{"formula": "(10-10) trigonal Zn2In3Sn2N7 surface", "sg": "P3", "xc": "r2SCAN+rVV10", "surface formation energy [J/m^2]": 1.56}
{"formula": "trigonal K2Sc4S5", "sg": "P-3m1", "xc": "r2SCAN+rVV10", "crystallographic density Dx [g/cm^3]": 2.83, "energy relative to competing phases [meV atom⁻¹]": 34, "cohesive energy (E_coh) [eV/atom]": 4.99, "total DOS at the Fermi energy [per eV per atom]": 0.40}
{"formula": "NdIr2Si2", "sg": "P4/nmm", "case": "(101) surface", "xc": "r2SCAN meta-GGA", "work function [eV]": 3.43}
{"formula": "orthorhombic CaNb2O4", "sg": "Cmm2", "xc": "DFT (PBEsol)", "elastic shear modulus [GPa]": 87, "Young's modulus E [GPa]": 222}
{"formula": "Ta7Si5As6Se", "sg": "P-4m2", "xc": "r2SCAN meta-GGA", "crystallographic density Dx [g/cm^3]": 10.32, "energy relative to competing phases [meV atom⁻¹]": 63, "cohesive energy (E_coh) [eV/atom]": 5.73, "total DOS at the Fermi energy [per eV per atom]": 0.24}
{"formula": "monoclinic ZnInGeAs3", "sg": "Cm", "xc": "HSE06 hybrid DFT", "theoretical band gap [eV]": 0.31}
{"formula": "monoclinic Fe5RhB2O12", "sg": "P2_1/m", "xc": "r2SCAN+U", "crystallographic density Dx [g/cm^3]": 5.12, "energy relative to competing phases [meV atom⁻¹]": 25}
{"formula": "monoclinic Cu2CdZrO4", "sg": "P2/c", "xc": "r2SCAN meta-GGA", "elastic shear modulus [GPa]": 29, "Young's modulus E [GPa]": 81}
{"formula": "orthorhombic La6Ir3O", "sg": "Cmc2_1", "xc": "r2SCAN meta-GGA", "bulk modulus [GPa]": 64}
{"formula": "InClF2", "sg": "Imma", "xc": "G0W0 with spin-orbit coupling", "theoretical band gap [eV]": 4.74}
{"formula": "tetragonal Nb3Au2", "sg": "I4/mmm", "case": "non-spin-polarized", "xc": "r2SCAN meta-GGA", "theoretical band gap [eV]": 0.00}
{"formula": "monoclinic GdAg16Hg7GaGe7Te16Se16", "sg": "P2", "xc": "r2SCAN+rVV10", "E_form [eV/atom]": -0.21}